Th(C2O4)2·2H2O in C2/c, monoclinic, (100) face, top layer H, then H, a half layer of O and O
functional: r2SCAN+rVV10
cleavage energy: 33.2 meV Å⁻²
average surface stress (fxx + fyy)/2 (positive in tension): 0.2 N/m

YbZnIn in P63/mmc, hexagonal, (0001) face, top layer a half layer of Yb, then ZnIn
functional: DFT-r2SCAN
displacement of surface ytterbium atoms away from the middle of the slab: -0.24 Å

barium nickel vanadate (BaNi2V2O8) in R-3, rhombohedral, (01-15) face, top layer O, then 2 O
functional: r2SCAN+U
surface formation energy: 0.85 J/m²

NiTi4S8 in C2/m, (100) surface, ending in half a plane of S over half a plane of Ti, half a plane of Ti, half a plane of S and S
functional: DFT-r2SCAN
vacuum work function: 5.26 eV

monoclinic strontium zinc tungstate, substitutional La on the Sr site
functional: r2SCAN with HSE06 band edges
remark: further charges may be stable; The perfect crystal gains by a distortion that a defect or a carrier set off in another calculation, so it is probably unstable at 0 K, and these numbers are for the undistorted form
unpaired electron count at charge +1: 0.00
unpaired electron count at charge 0: 1

rutile germanium(IV) oxide in P42/mnm, tetragonal, (210) face, top layer O, then Ge, from the bulk band edges
functional: DFT-r2SCAN
ionisation energy: 8.20 eV

GeTe1−xSex (x = 0.244) in R3m, rhombohedral, random alloy
functional: DFT-HSE06
conduction band edge near k = (0.37, 0, 0.44) relative to the VBM: 0.98 eV

RbHg2 in Imma, orthorhombic, (001) face, top layer Rb, then 2 Hg
functional: DFT-r2SCAN
surface formation energy: 0.25 J/m²

Sr2SmSbO6 in P21/c, monoclinic, substitutional N on the O site, Wyckoff 4e, x = 0.27, y = 0.69, z = 0.04
functional: r2SCAN with HSE06 band edges
spectral width of the emission at room temperature (e⁻ capture, initial q = 0): 0.64 eV

hexagonal diamond elemental silicon, Al at a substitutional site, growth conditions giving the lowest defect formation energy
functional: r2SCAN with HSE06 band edges
formation energy (charge 0, Fermi level at VBM): 1.05 eV
formation energy (charge -1, Fermi level at VBM): 1.09 eV

HP-clinoenstatite magnesium metasilicate, (110) face, top layer O, then Mg, from the bulk band edges
functional: DFT-r2SCAN
electron affinity (EA): 2.16 eV

zinc monoxide (ZnO), Zn vacancy diffusion, charge state -2
functional: DFT-r2SCAN
remark: not checked against measurements
migration barrier for the second-shortest hop (3.24 Å): 1.01 eV

potassium tetrahydridoborate (KBH4) in P42/nmc, tetragonal, (001) face, top layer 2 H, then KB
functional: DFT-r2SCAN
average surface stress (fxx + fyy)/2 (positive in tension): 0.2 N/m

Ti5Ge2.25Si0.75 in P63/mcm, random alloy
functional: DFT-r2SCAN
heat of formation: -0.76 eV atom⁻¹

Heusler Ni2NbAl, (111) face, top layer a half layer of Al, then Ni
functional: DFT-r2SCAN
average surface stress (fxx + fyy)/2 (positive in tension): 1.7 N/m

La5O2NS4 in C2/m, C on O's site, site 4i at 0.5 0 0.09
functional: r2SCAN with HSE06 band edges
remark: further charges may be stable
(3+/2+) level relative to the valence band maximum: 0.48 eV
(3+/2+) level's depth below the conduction band minimum: 1.79 eV
(2+/0) level relative to the valence band maximum: 1.04 eV
(2+/0) level's depth below the conduction band minimum: 1.23 eV
(0/−) level relative to the valence band maximum: 1.07 eV
(0/−) level's depth below the conduction band minimum: 1.21 eV

ordered Ga0.125Al0.875N in Cm, monoclinic, H at an interstitial site
functional: r2SCAN with HSE06 band edges
(+/−) level relative to the valence band maximum: 3.08 eV
(+/−) level's depth below the conduction band minimum: 2.14 eV

Na2CdCl4 in Pbam, orthorhombic, (010) face, top layer Cl, then Cd, from the bulk band edges
functional: DFT-r2SCAN
electron affinity (EA): 3.38 eV

Ag2CuAsS4 in I-4, tetragonal, (101) face, top layer a half layer of Ag, then S and Cu, from the bulk band edges
functional: DFT-r2SCAN
electron affinity (EA): 4.73 eV

titanium aluminium carbide 312 (Ti3AlC2) in P63/mmc, hexagonal, dilute Pt solute
functional: DFT-r2SCAN
remark: it replaces Al
E_sol at the solubility limit: 1.32 eV
volume difference relative to the pure host: -1.1 Å³ per solute atom

Yb2Ge in Pnma, (210) surface, ending in Ge over Yb
functional: DFT-r2SCAN
surface formation energy: 0.91 J/m²

CaGaSn in P63/mmc, hexagonal, (10-14) face, top layer Ga, then Sn
functional: DFT-r2SCAN
average surface stress (fxx + fyy)/2 (positive in tension): 1.1 N/m

VRhO3 in R-3c, rhombohedral, random alloy
functional: DFT-HSE06
computed Eg: 2.25 eV

CaCu3Ru4O12 in Im-3, neutral Cu vacancy, Cu-rich
functional: DFT-r2SCAN
formation energy before relaxation: 1.88 eV
change in total magnetization: 3 Bohr magnetons